Simulation summary

Y8NiSe3S4 (space group R-3m) by r²SCAN => bulk elastic modulus 81 GPa
Y3PTe2 (space group C2/m) by r²SCAN+rVV10 => yttrium 4d occupation number per atom 2.1, phosphorus 3p occupation number per atom 3.9, DOS-weighted average of E − EF over occupied P 3p states -3.50 eV, tellurium 5s occupation number per atom 1.6, DOS-weighted average of E − EF over occupied Te 5s states -12.54 eV, tellurium 5p occupation number per atom 4.6
CmPO4 (space group P2_1/c) by r²SCAN => gap to the next-higher conduction band in the same spin channel 0.00 eV, mh* 11 m0, density of states effective mass of holes 13 m0, effective density of states for holes at T = 300 K 1.2e+21 cm⁻³, energy separation to the next valence band of the same spin 0.00 eV
Ca2Zn6Si3 (space group P-62m) by r²SCAN => real part of the dielectric constant at a wavelength of 633 nm 20, Im(ε) at 633 nm 17